Simulation summary

PBEsol predicts that HfMnCoPt [#47] has a density of states within about 0.2 eV of the Fermi energy of 0.620 states/eV per atom, a ⟨vF⟩ of 3.651 10⁵ m/s, a degree of spin polarisation around EF of -65.26 %, a maximum local spin moment of 3.070 Bohr magnetons, a μ_orb of the most magnetic element of 0.013 Bohr magnetons and a Hill-averaged shear modulus GH of 85.39 GPa.
BLYP predicts that PbGe3 [#115] (biaxially strained by -0.5% in the (110) plane) has a density of states within about 0.2 eV of the Fermi energy of 0.190 states/eV per atom, a ⟨vF⟩ of 5.767 10⁵ m/s, an E_strained − E_unstrained of 0.228 meV/atom and a mean biaxial stress (tension positive) of -0.277 GPa.
rev-vdW-DF2 gives HfSn2Se6 [#148] (+2% (0001) biaxial strain, out-of-plane dimension fixed) a density of states within about 0.2 eV of the Fermi energy of 0.271 states/eV per atom, an E_strained − E_unstrained of 7.016 meV/atom and a mean biaxial stress (tension positive) of 2.071 GPa.
PBEsol+SOC predicts that UNi2Al3 [#191] (remark: not the ground state; doubtful) has a density of states within about 0.2 eV of the Fermi energy of 1.189 states/eV per atom, a maximum local spin moment of 1.002 Bohr magnetons and a largest single-atom μ_orb (magnitude) of 1.384 Bohr magnetons.
r2SCAN+rVV10 predicts that BaPbIrGe2 [I4mm] has a density of states within about 0.2 eV of the Fermi energy of 0.335 states/eV per atom.
HSE06 gives Ta5RuGe2 [#115] (using the V5RuGe2 cell parameters) a density of states within about 0.2 eV of the Fermi energy of 0.230 states/eV per atom.
LDA predicts that InBi2 [P6/mmm] (+0.8% uniaxial strain along [1-100]) has a density of states within about 0.2 eV of the Fermi energy of 0.517 states/eV per atom.
r2SCAN gives TiMnCo4 [F-43m] (remark: doubtful) a density of states within about 0.2 eV of the Fermi energy of 0.863 states/eV per atom, a degree of spin polarisation around EF of -55.60 % and a maximum local spin moment of 3.518 Bohr magnetons.
PBEsol predicts that Sn6NO [#148] has a density of states within about 0.2 eV of the Fermi energy of 0.560 states/eV per atom, an elastic modulus C11 of 77.17 GPa, an elastic modulus C12 of 66.33 GPa, an elastic modulus C13 of 59.19 GPa, an elastic modulus C33 of 74.58 GPa and an elastic modulus C44 of -5.69 GPa.
r2SCAN-L predicts that TaPt2Ni [#119] has a density of states within about 0.2 eV of the Fermi energy of 0.388 states/eV per atom, a ⟨vF⟩ of 4.733 10⁵ m/s and an energy difference ΔE with respect to the Pmmn phase of 60.65 meV/atom.
HISS gives Co3Cu2 [R-3m] a density of states within about 0.2 eV of the Fermi energy of 0.218 states/eV per atom, a degree of spin polarisation around EF of -7.94 % and a maximum local spin moment of 2.191 Bohr magnetons.
rMS-RPBEl predicts that Hf8NiPd [#123] (uniaxial [110] strain of +2%) has a density of states within about 0.2 eV of the Fermi energy of 0.994 states/eV per atom.
SCAN predicts that Ti6HfAl [P-6m2] has a density of states within about 0.2 eV of the Fermi energy of 0.838 states/eV per atom.
r2SCAN predicts that PtAlIn [P4/nmm] (+0.75% uniaxial strain along [100]) has a density of states within about 0.2 eV of the Fermi energy of 0.369 states/eV per atom, an E_strained − E_unstrained of 0.419 meV/atom and a uniaxial tensile stress (negative in compression) of 0.822 GPa.
r2SCAN+rVV10 predicts that HfTa4Fe [#12] has a density of states within about 0.2 eV of the Fermi energy of 1.011 states/eV per atom, a degree of spin polarisation around EF of 0.70 % and a maximum local spin moment of 1.778 Bohr magnetons.
Experimentally, unstrained Ni3Co (Fm-3m) has an ordered moment of 1.9 μB (for Co, neutron diffraction). MS-B86bl predicts that Ni3Co [#194] (biaxially strained by -2.4% in the (0001) plane) (remark: doubtful: the cells may be in different spin or electronic states, so their differences needn't come from the stated change) has a density of states within about 0.2 eV of the Fermi energy of 1.132 states/eV per atom, a degree of spin polarisation around EF of -73.81 % and a maximum local spin moment of 1.907 Bohr magnetons.
r2SCAN gives Y4SiGeSe2 [Cmmm] a density of states within about 0.2 eV of the Fermi energy of 0.172 states/eV per atom.
PBEsol gives EuLi4P3 [#123] a density of states within about 0.2 eV of the Fermi energy of 0.490 states/eV per atom, a degree of spin polarisation around EF of 43.98 %, a Hill-averaged shear modulus GH of 38.57 GPa, a Young's modulus (Voigt–Reuss–Hill average) of 91.12 GPa, an elastic modulus C11 of 104.5 GPa and an elastic modulus C12 of 28.09 GPa.
HSE06 predicts that MnIr2Ge [Fm-3m] has a density of states within about 0.2 eV of the Fermi energy of 0.233 states/eV per atom, a degree of spin polarisation around EF of 95.60 % and a maximum local spin moment of 4.070 Bohr magnetons.
r2SCAN+rVV10 predicts that hexagonal TiB2 ([1-100], [11-20] shear strain component = +2.25%) has a density of states within about 0.2 eV of the Fermi energy of 0.128 states/eV per atom, an E_strained − E_unstrained of 4.143 meV/atom and a shearing stress (τ) of 6.953 GPa.
PBEsol predicts that In3GaSb4 [P4/mmm] (remark: doubtful) has a density of states within about 0.2 eV of the Fermi energy of 0.602 states/eV per atom.
HSE06 predicts that SnMoS2Se2 [C2/m] has a density of states within about 0.2 eV of the Fermi energy of 0.439 states/eV per atom.
r2SCAN gives TiSnTaS6 [P3m1] (+1% uniaxial strain along [11-20], other dimensions held) a density of states within about 0.2 eV of the Fermi energy of 0.317 states/eV per atom.
N12-SX gives V2N [#136] a density of states within about 0.2 eV of the Fermi energy of 0.564 states/eV per atom.
GFN1-xTB (tight binding) gives Zr3Se [#63] a density of states within about 0.2 eV of the Fermi energy of 3.001 states/eV per atom.
HSE06 gives NiAgCu5 [#160] (biaxially strained by +1% in the (0001) plane) a density of states within about 0.2 eV of the Fermi energy of 0.323 states/eV per atom, an E_strained − E_unstrained of 1.997 meV/atom and a mean biaxial stress (tension positive) of 2.271 GPa.
PBEsol gives CrMnPt6 [#123] a density of states within about 0.2 eV of the Fermi energy of 1.112 states/eV per atom, a degree of spin polarisation around EF of 48.38 %, a maximum local spin moment of 3.715 Bohr magnetons, a MAE per atom (> 0 for easy axis) of 0.021 meV/atom, a MAE per unit volume (positive for easy-axis anisotropy) of 0.229 MJ/m³ and a μ_orb of the most magnetic element of 0.058 Bohr magnetons.
PBEsol predicts that BaAg2Pd [#63] (biaxially strained by -0.8% in the (100) plane) has a density of states within about 0.2 eV of the Fermi energy of 0.380 states/eV per atom, an E_strained − E_unstrained of 0.657 meV/atom and a mean biaxial stress (tension positive) of -0.409 GPa.
HSE06 predicts that Ni3AuC [#221] (using the Ni3AuO cell parameters) has a density of states within about 0.2 eV of the Fermi energy of 0.231 states/eV per atom, a degree of spin polarisation around EF of 27.28 % and a maximum local spin moment of 0.328 Bohr magnetons.
LDA (VWN) predicts that LaP2 [#225] has a density of states within about 0.2 eV of the Fermi energy of 1.077 states/eV per atom and a ⟨vF⟩ of 5.235 10⁵ m/s.
PBEsol predicts that Y5P4S [#71] has a density of states within about 0.2 eV of the Fermi energy of 0.177 states/eV per atom, a Hill-averaged shear modulus GH of 64.39 GPa, a Young's modulus (Voigt–Reuss–Hill average) of 157.2 GPa, an isotropic Poisson ratio (VRH) of 0.221, a longitudinal acoustic velocity (polycrystalline average) of 6.255 km s⁻¹ and a polycrystalline shear wave velocity of 3.744 km s⁻¹.
r2SCAN predicts that YGa3 [Pm-3m] (-2% biaxial strain in the (001) plane) has a density of states within about 0.2 eV of the Fermi energy of 0.390 states/eV per atom, a ⟨vF⟩ of 7.706 10⁵ m/s, an E_strained − E_unstrained of 9.328 meV/atom and a mean biaxial stress (tension positive) of -3.862 GPa.